{"formula": "reaction Ir(MeCp)(cod)* → Ir(cyclo[C(CH2)CHCHCHCH])(cod)* + H* on Ir(111) precovered with 7.4 O per nm²", "case": "1.61 nm² cell, cod: 1,5-cyclooctadiene", "xc": "harmonic transition-state theory on optB88-vdW//rev-vdW-DF2", "remark": "the same calculation in rev-vdW-DF2 missed its lab check on clean surfaces' barriers; any barrier to entering the layer is left out; may be too fast, as any rise to the separated fragments isn't counted", "common logarithm of the reaction probability per surface collision from the gas phase at 300 °C, layer blocking not included": -2.8}
{"formula": "reaction (CH3)2NNH2* → N(CH3)2* + NH2* on Ru(0001) precovered with 1.3 dmpd per nm²", "case": "1.59 nm² cell, dmpd: 2,4-dimethylpentadienyl", "xc": "harmonic transition-state theory on optB88-vdW//rev-vdW-DF2", "remark": "the same calculation in rev-vdW-DF2 missed its lab check on clean surfaces' barriers; any barrier to entering the layer is left out; may be too fast, as any rise to the separated fragments isn't counted", "common logarithm of the reaction probability per surface collision from the gas phase at 300 °C, layer blocking not included": 0.0}
{"formula": "the reaction MoH2Cp2* → MoH2(cyclo[CCHCHCHCH])(Cp)* + H* on Mo(321) precovered with 10.8 O per nm²", "case": "1.67 nm² cell", "xc": "harmonic transition-state theory on r2SCAN+rVV10//rev-vdW-DF2", "remark": "the same calculation in rev-vdW-DF2 missed its lab check on clean surfaces' barriers; the barrier may be too low, as DFT didn't follow the whole path; the path may rise further; only an estimate, as no saddle converged; may be too fast, as any rise to the separated fragments isn't counted", "common logarithm of the reaction probability per surface collision from the gas phase at 300 °C, layer blocking not included": 0.0}
{"formula": "reaction Rh(acac)(cod)* → Rh(cod)* + acac* on Rh(211) precovered with 7.9 NH per nm²", "case": "1.78 nm² cell, acac: acetylacetonate, cod: 1,5-cyclooctadiene", "xc": "harmonic transition-state theory on r2SCAN+rVV10//rev-vdW-DF2", "remark": "the same calculation in rev-vdW-DF2 missed its lab check on clean surfaces' barriers; any barrier to entering the layer is left out; the slab's lower magnetic state isn't used; may be too fast, as any rise to the separated fragments isn't counted", "common logarithm of the reaction probability per surface collision from the gas phase at 300 °C, layer blocking not included": -0.2}
{"formula": "SiH3N(CH3)2* dissociating to SiH2N(CH3)2* + H* on Co/Si-terminated CoSi(100) at 2.6 acac/nm²", "case": "1.56 nm² cell, acac: acetylacetonate", "xc": "harmonic transition-state theory on rev-vdW-DF2", "remark": "this method missed its lab check on clean surfaces' barriers; any barrier to entering the layer is left out; may be too fast, as any rise to the separated fragments isn't counted", "common logarithm of the reaction probability per surface collision from the gas phase at 300 °C, layer blocking not included": -4.4}